r2SCAN+U predicts that LuUCl8 (I-4) (remark: the magnetic order is undecided) has a maximum magnetic moment on an individual atom of 1.06 Bohr magnetons, a saturation magnetisation μ_0M_s of 0.05 T and a lowest energy among non-FM spin configurations, referenced to FM of 0.0 meV per magnetic atom.

r²SCAN gives ZrFe2H4 (I41/a) a maximum magnetic moment on an individual atom of 2.50 Bohr magnetons, a saturation magnetisation μ_0M_s of 1.14 T, an unsigned degree of spin polarisation at EF of 41 % and a lowest energy among non-FM spin configurations, referenced to FM of 129 meV per magnetic atom.

r2SCAN+U gives MnOF (Pna21) a maximum magnetic moment on an individual atom of 3.42 Bohr magnetons, a saturation magnetisation μ_0M_s of 1.47 T, an unsigned degree of spin polarisation at EF of 100 % and a lowest energy among non-FM spin configurations, referenced to FM of 13 meV per magnetic atom.

r2SCAN+rVV10 gives CoTaTe2 (P21/c) a maximum magnetic moment on an individual atom of 1.05 Bohr magnetons, a saturation magnetisation μ_0M_s of 0.00 T, an unsigned degree of spin polarisation at EF of 0.0 % and a lowest energy among non-FM spin configurations, referenced to FM of -21 meV per magnetic atom.

r2SCAN+U predicts that NaLaBiFeO6 (P21) has a maximum magnetic moment on an individual atom of 3.90 Bohr magnetons, a saturation magnetisation μ_0M_s of 0.00 T and a lowest energy among non-FM spin configurations, referenced to FM of -46.9 meV per magnetic atom.

r²SCAN gives quadruple perovskite CaCu3Ru4O12 a maximum magnetic moment on an individual atom of 0.94 Bohr magnetons, a saturation magnetisation μ_0M_s of 0.29 T and an unsigned degree of spin polarisation at EF of 100 %.

r²SCAN predicts that CeRhTl5 (P4/mmm) (remark: the magnetic order is undecided) has a maximum magnetic moment on an individual atom of 1.04 Bohr magnetons, a saturation magnetisation μ_0M_s of 0.07 T and an unsigned degree of spin polarisation at EF of 24 %.

r²SCAN predicts that Li10Ge5IrO18 (P1) has a maximum magnetic moment on an individual atom of 1.03 Bohr magnetons, a saturation magnetisation μ_0M_s of 0.00 T and a lowest energy among non-FM spin configurations, referenced to FM of -55 meV per magnetic atom.